| Compound | Symmetry | System | Theory | Remark | Result |
|---|---|---|---|---|---|
| GaNiCa | P4/nmm | - | r2SCAN | - | volume 19.8 Å³ per atom |
| Co5Rh6Ge | P-3m1 | (0001) surface | r2SCAN | - | surface energy 1.71 J/m² |
| As4S30 | P1 | - | r2SCAN+D4 | - | shear modulus 2 GPa; Young's modulus 6 GPa |
| WAl2O6 | P321 | F(i) center | the study of a defect (r2SCAN, against HSE06's band edges) | - | defect's formation energy in mid-gap, under the growth that favours it 3.90 eV; mid-gap cost of interstitial F from its element 0.94 eV |
| ThMgCu4 | F-43m | - | r2SCAN | - | net moment 0.00 μB per atom |
| Ba3Lu2O6 | I4/mmm | - | py-sc-fermi, on r2SCAN's energies with HSE06's band edges | or more | Fermi level at 300 K, below the conduction-band bottom 0.71 eV |
| RuSc3C4 | Immm | (100) face | PBEsol | - | surface energy 2.30 J/m² |
| Ti16Ga7C8Br | P-6m2 | - | r2SCAN | - | net moment 0.00 μB per atom |